Within SCAN+rVV10, intermetallic BaZnGaSn2 [I-4m2, No. 119] (remark: doubtful: it includes the strain energy of another functional's geometry) is found to have a formation energy of -0.47 eV/atom. Within HSE06, intermetallic TiCu2Zn [F-43m, No. 216] is found to have a DOS near E_F (about ±0.2 eV) of 0.321 states/eV per atom and an average Fermi velocity of 5.203 10⁵ m/s. CdHg2STe2 [Cm, No. 8] (lattice fixed to that of Hg2ZnSTe2) was studied in HISS+SOC, where its calculated minimum direct energy gap equals 0.672 eV. the hafnium zirconium lead oxide Hf2ZrPbO8 [I-4, No. 82] was studied in PBEsol, where its G_Hill equals 50.83 GPa, its VRH-averaged elastic modulus E equals 139.8 GPa, its highest zone-center phonon frequency of the computed cell equals 673.6 1/cm, its Poisson's ratio (Hill) equals 0.375, its isotropic aggregate V_P equals 5.191 km s⁻¹ and its polycrystalline shear wave velocity equals 2.321 km s⁻¹.